Computed values

- amorphous Ga-Zn oxide (Ga:Zn = 1:1), Zn atom (bonded to 3 O and 1 H; to 4 O without the defect; 1.72 Å from the defect) at interstitial H (charge -1; as H on metal; nearest metals Zn at 1.7 Å, Zn at 1.7 Å, Zn at 3.2 Å, Ga at 3.3 Å and Ga at 3.3 Å): r2SCAN (remark: such values missed their lab check; a learned potential made the glass; usually not the lowest form at this charge) nuclear quadrupole coupling constant C_Q of ⁶⁷Zn -10.5 MHz, asymmetry parameter η of the electric field gradient tensor 0.35
- a-InZnO (In:Zn = 1:2), Zn atom (bonded to 4 O; 3.05 Å from the defect) at interstitial H (charge +1; as a hydroxyl; nearest metals Zn at 2.3 Å, Zn at 2.4 Å, Zn at 2.6 Å, Zn at 2.6 Å and Zn at 2.6 Å): HSE06 on r2SCAN geometries (remark: such values missed their lab check; a learned potential made the glass) nuclear quadrupole coupling constant C_Q of ⁶⁷Zn 28.3 MHz
- a-InZnO (In:Zn = 1:5), Zn atom (bonded to 5 O at 2.01 to 2.18 Å), pristine, quenched model 4: HSE06 on r2SCAN geometries (remark: such values missed their lab check; a learned potential made the glass) nuclear quadrupole coupling constant C_Q of ⁶⁷Zn 15.1 MHz
- a-GaZnO (Ga:Zn = 1:5), Zn atom (bonded to 4 O; 3.77 Å from the defect) at an O vacancy holding two H (charge 0; as two H on metals; the missing O was bonded to 4 Zn; nearest metals Zn at 1.6 Å, Zn at 2.1 Å, Zn at 2.1 Å, Zn at 2.7 Å and Zn at 3.5 Å): r2SCAN (remark: such values missed their lab check; a learned potential made the glass; includes a lasting rearrangement of the glass; the sign means little, as η is near 1) nuclear quadrupole coupling constant C_Q of ⁶⁷Zn -17.8 MHz, asymmetry parameter η of the electric field gradient tensor 1
- a-InGaZnO (In:Ga:Zn = 2:1:2), Zn atom (bonded to 3 O; to 4 O without the defect; 2.48 Å from the defect) at an O vacancy holding one H (charge +1; as H on metal; the missing O was bonded to 1 In and 3 Zn; nearest metals Zn at 1.9 Å, Zn at 2.3 Å, Zn at 2.5 Å, In at 2.8 Å and Zn at 3.8 Å): LAK on r2SCAN geometries (remark: such values missed their lab check; a learned potential made the glass) nuclear quadrupole coupling constant C_Q of ⁶⁷Zn 55.8 MHz
- amorphous In-Zn oxide (In:Zn = 1:3), Zn atom (bonded to 4 O; 2.48 Å from the defect) at interstitial H (charge +1; as a hydroxyl; nearest metals Zn at 2.4 Å, In at 2.5 Å, Zn at 2.5 Å, In at 2.6 Å and Zn at 3.0 Å): HSE06 on r2SCAN geometries (remark: such values missed their lab check; a learned potential made the glass) nuclear quadrupole coupling constant C_Q of ⁶⁷Zn 18.3 MHz
- a-GaZnO (Ga:Zn = 1:2), Zn atom (bonded to 4 O; 3.97 Å from the defect) at interstitial H (charge -1; as H on metal; nearest metals Ga at 1.7 Å, Zn at 1.7 Å, Ga at 2.6 Å, Zn at 2.9 Å and Zn at 3.3 Å): LAK on r2SCAN geometries (remark: such values missed their lab check; a learned potential made the glass; usually not the lowest form at this charge) nuclear quadrupole coupling constant C_Q of ⁶⁷Zn 19.5 MHz
- a-InGaZnO (In:Ga:Zn = 1:3:6), Zn atom (bonded to 5 O at 1.99 to 2.40 Å), pristine, quenched model 8: HSE06 on r2SCAN geometries (remark: such values missed their lab check; a learned potential made the glass) nuclear quadrupole coupling constant C_Q of ⁶⁷Zn 9.8 MHz